First-principles data

According to optB88-vdW//rev-vdW-DF2, the reaction Ru(cymene)(chd)* → Ru(cyclo[CH2CHCHCHCHCH])(cymene)* + H* on Ru(10-11) (chd: 1,3-cyclohexadiene, cymene: p-cymene) (remark: the same calculation in rev-vdW-DF2 missed its lab check; a lower path, on which other bonds change too, may exist) has an activation barrier from the adsorbed reactant of 0.73 eV and an energy of the transition state relative to the gas-phase reactant of -1.21 eV.

According to RPBE//rev-vdW-DF2, the reaction SiFI₂(a) → SiI₂(a) + F(a) on δ-Ni₂Si(100), Ni termination, b < a < c axis convention has an activation barrier from the adsorbed reactant of 1.52 eV.

At the optB88-vdW//rev-vdW-DF2 level, the reaction Ti(NH3)CpCl2* → Ti(NH2)CpCl2* + H* on N/Ti-terminated TiN(100) (remark: the same calculation in rev-vdW-DF2 missed its lab check) shows an activation barrier from the adsorbed reactant of 0.89 eV.

At the r²SCAN+rVV10//rev-vdW-DF2 level, the reaction chain-C6* → CCCCC* + C* on Al-terminated Al3Ta(110) (chain-C6: a chain of bare carbon atoms) (remark: the same calculation in rev-vdW-DF2 missed its lab check) shows an activation barrier from the adsorbed reactant of 1.49 eV.

According to r²SCAN+rVV10//rev-vdW-DF2, cleavage of hydrogen from surface-bound CH₃CH₂CH, with CH₃CH₂C and H both staying adsorbed, on TaSi₂(101̄2) terminated by silicon (remark: the same calculation in rev-vdW-DF2 missed its lab check) has an activation barrier from the adsorbed reactant of 0.48 eV.

According to RPBE//rev-vdW-DF2, the decomposition of chemisorbed or physisorbed AlClI₂ to surface-bound AlClI and I on Al/Sc-terminated Al₃Sc(111) has an activation barrier from the adsorbed reactant of 0.02 eV and an energy of the transition state relative to the gas-phase reactant of -1.15 eV.

According to r²SCAN+rVV10//rev-vdW-DF2, the reaction MoO(acac)2* → Mo(acac)2* + O* on Mo(110) (acac: acetylacetonate) (remark: the same calculation in rev-vdW-DF2 missed its lab check) has an activation barrier from the adsorbed reactant of 0.79 eV.

According to optB88-vdW//rev-vdW-DF2, SiH₂CH₃(ads) → CH₃(ads) + SiH₂(ads) on Si-terminated t-MoSi₂(112) (remark: the same calculation in rev-vdW-DF2 missed its lab check; only an estimate, as no saddle converged) has an activation barrier from the adsorbed reactant of 1.02 eV.

At the rev-vdW-DF2 level, Mo(NH)I₃_ads → MoI₃_ads + NH_ads on Mo₂N(001) (β phase, Mo/N surface termination) (remark: this method missed its lab check; the program warned about an electronic state; only an estimate, as no saddle converged) shows an activation barrier from the adsorbed reactant of 0.94 eV.

According to rev-vdW-DF2, the reaction Rh(cod)(Cp)* → Rh(cyclo[CCHCHCHCH])(cod)* + H* on Rh(111) precovered with 5.1 O per nm² (1.57 nm² cell, cod: 1,5-cyclooctadiene) (remark: this method missed its lab check on clean surfaces' barriers; the barrier may be too high, as the path starts above the reactants' lowest state) has an activation barrier from the adsorbed reactant of 0.57 eV and an energy of the transition state less that on the clean surface, both relative to the gas of 0.14 eV.

According to rev-vdW-DF2, CHNH* dissociation into CH* and NH* on the Co/Si-terminated CoSi(100) surface (remark: this method missed its lab check) has an activation barrier from the adsorbed reactant of 1.29 eV.

At the rev-vdW-DF2 level, the splitting of surface-bound CH₂N into surface-bound CH₂ and one nitrogen adatom on the silicon/titanium-terminated (131) face of C54 TiSi₂ (a-axis shortest, c-axis longest) (remark: this method missed its lab check) shows an activation barrier from the adsorbed reactant of 1.38 eV.

According to optB88-vdW//rev-vdW-DF2, the reaction CH2C* → CH2* + C* on W(110) (remark: the same calculation in rev-vdW-DF2 missed its lab check) has an activation barrier from the adsorbed reactant of 1.25 eV.

At the rev-vdW-DF2 level, the H-transfer step from adsorbed CH₂CHC to the Ir(211) surface, CH₂CHC* → CHCHC* + H* (remark: this method missed its lab check) shows an activation barrier from the adsorbed reactant of 0.20 eV.

According to r²SCAN+rVV10//rev-vdW-DF2, the H-transfer step from adsorbed CH₂CHC(O)CHCCHC to the Ni(111) surface, CH₂CHC(O)CHCCHC* → CHCHC(O)CHCCHC* + H* (remark: the same calculation in rev-vdW-DF2 missed its lab check) has an activation barrier from the adsorbed reactant of 1.00 eV.

According to r²SCAN+rVV10//rev-vdW-DF2, the reaction Co(EtCp)2* → Co(EtCp)* + (EtCp)* on Al/Co-terminated CoAl(110) (remark: the same calculation in rev-vdW-DF2 missed its lab check; the energy of spin polarization is rev-vdW-DF2's; DFT didn't follow the whole path; the slab's lower magnetic state isn't used) has an activation barrier from the adsorbed reactant of 1.32 eV and an energy of the transition state relative to the gas-phase reactant of -0.48 eV.

According to RPBE//rev-vdW-DF2, splitting of chemisorbed CHCHCHCHCH into adsorbed CHCHCCHCH and a hydrogen adatom on Al-terminated θ-CuAl₂(001) has an activation barrier from the adsorbed reactant of 1.01 eV.

At the rev-vdW-DF2 level, the reaction SiBrI* → SiBr* + I* on Si-terminated TiSi(210) (axes b < c < a) (remark: this method missed its lab check) shows an activation barrier from the adsorbed reactant of 0.13 eV.

According to rev-vdW-DF2, the H-transfer step from adsorbed CH₂CNH to the Cu(111) surface, CH₂CNH* → CH₂CN* + H* (remark: this method missed its lab check) has an activation barrier from the adsorbed reactant of 0.80 eV and an energy of the transition state relative to the gas-phase reactant of 0.02 eV.

According to r²SCAN+rVV10//rev-vdW-DF2, the reaction Ta(CH3O)3* → Ta(CH3O)2* + CH3O* on N-terminated ε-TaN(10-11) (remark: the same calculation in rev-vdW-DF2 missed its lab check) has an activation barrier from the adsorbed reactant of 0.52 eV.

At the optB88-vdW//rev-vdW-DF2 level, cleavage of chlorine from surface-bound AlHCl, with AlH and Cl both staying adsorbed, on RuAl(100) terminated by aluminum (remark: the same calculation in rev-vdW-DF2 missed its lab check) shows an activation barrier from the adsorbed reactant of 0.47 eV.

At the optB88-vdW//rev-vdW-DF2 level, the reaction CH2CHCH* → C2H2* + CH2* on Si-terminated MnP-type RhSi(011) (axes b < a < c) (remark: the same calculation in rev-vdW-DF2 missed its lab check) shows an activation barrier from the adsorbed reactant of 1.75 eV.

At the RPBE//rev-vdW-DF2 level, the Cl-transfer step from adsorbed ZnCl₂ to the Co(0001) surface, ZnCl₂* → ZnCl* + Cl* (remark: the saddle is mainly another motion than the bond's breaking; further bonds break past the saddle) shows an activation barrier from the adsorbed reactant of 0.08 eV and an energy of the transition state relative to the gas-phase reactant of -0.43 eV.